At the MACE-MPA-0 (machine-learned potential) level, ordered HfGe₀.₅Si₀.₅O₄ in P2/m shows an E_form of -2.88 eV/atom.

At the r2SCAN level, Pb₅Se₅S in C2/m shows an E_form of -0.50 eV/atom.

At the r2SCAN level, La₂V₂C₃ in C2/m shows an E_form of -0.49 eV/atom.

At the r2SCAN level, Ge2SiC2 in Ima2 shows an E_form of 0.67 eV/atom.

At the rVV10 level, PdAu₄ in Immm (remark: doubtful: it includes the strain energy of another functional's geometry) shows an E_form of -0.02 eV/atom.

At the LDA level, Ga5NAs4 in Imm2 (remark: doubtful: it includes the strain energy of another functional's geometry) shows an E_form of -0.32 eV/atom.

According to MACE-MPA-0 (machine-learned potential), Ir4Mn in R-3m (remark: not the ground state) has an E_form of -0.04 eV/atom.

At the r2SCAN level, Bi₂STe₂ in Cm (remark: doubtful: it includes the strain energy of another functional's geometry) shows an E_form of -0.23 eV/atom.

At the rVV10 level, BaAsTe2F in C2/m shows an E_form of -1.53 eV/atom.

At the AM05 level, Cd₂SnSSe₂ in P3̄m1 shows an E_form of -0.49 eV/atom.

According to PBE, Mn₃FeB₃ in Cmcm has an E_form of -0.36 eV/atom.

According to PBEsol, Mg₂MoN₃ in C2/c has an E_form of -0.82 eV/atom.

At the HSE06 level, ZrHf₄Co in P4/mmm shows an E_form of 0.04 eV/atom.

According to PET-MAD-S 1.6 (machine-learned potential), AgSn2Sb in Imma has an E_form of 0.18 eV/atom.

At the LDA level, Mg₃Y₃RhCuZn in P6̄2m (remark: doubtful: it includes the strain energy of another functional's geometry) shows an E_form of -0.37 eV/atom.

According to MACE-MPA-0 (machine-learned potential), AlB₄NP₄ in R3m has an E_form of -0.14 eV/atom.

According to HSE06, NbRuCoGa in F4̄3m (remark: doubtful: it includes the strain energy of another functional's geometry) has an E_form of -0.55 eV/atom.

According to PBEsol, UCoSb₂ in P4/nmm (remark: not the ground state) has an E_form of -0.24 eV/atom.

At the r2SCAN level, Pt₅Zn₃ in Pbam shows an E_form of -0.48 eV/atom.

At the PET-OMAD-S (machine-learned potential) level, Ga₄BN₂As₃ in R3m shows an E_form of 0.24 eV/atom.

According to r²SCAN+rVV10, TiSn₂Pt₂Se₁₀ in P3m1 has an E_form of -0.60 eV/atom.

According to BEEF-vdW, ScTiCu in P6̄2m (remark: doubtful: it includes the strain energy of another functional's geometry) has an E_form of -0.03 eV/atom.

At the HSE06 level, Ru₇Ir in I4/mmm (remark: doubtful: it includes the strain energy of another functional's geometry) shows an E_form of 0.09 eV/atom.

At the r2SCAN level, Ga₆PAs₅ in R3 shows an E_form of -0.45 eV/atom.

At the PBEsol+D3(BJ) level, MgBi₂O₄ in C2/m (remark: doubtful: it includes the strain energy of another functional's geometry) shows an E_form of -1.65 eV/atom.

According to SOGGA, V5Cr4 in I4/mmm (remark: doubtful: it includes the strain energy of another functional's geometry) has an E_form of -0.07 eV/atom.

According to SCAN, MAX-phase Zr₂InN (remark: doubtful: it includes the strain energy of another functional's geometry) has an E_form of -1.28 eV/atom.

According to HSE06, RbCuF6 in R-3 has an E_form of -1.30 eV/atom.

At the SevenNet-l3i5 (machine-learned potential) level, Fe₃Pt₄Cu in P4/mmm shows an E_form of -0.22 eV/atom.

According to optB88-vdW, HfSi in Cmmm has an E_form of -0.40 eV/atom. Experimentally, HfSi (Pnma) has a formation enthalpy of -34 kcal/mol (298 K, listed as formation energy).

According to PBEsol, CrCo₇ in P6̄m2 (remark: doubtful) has an E_form of 0.01 eV/atom.

According to TM, V₂AgO₆ in P1̄ (remark: doubtful: it includes the strain energy of another functional's geometry) has an E_form of -1.80 eV/atom.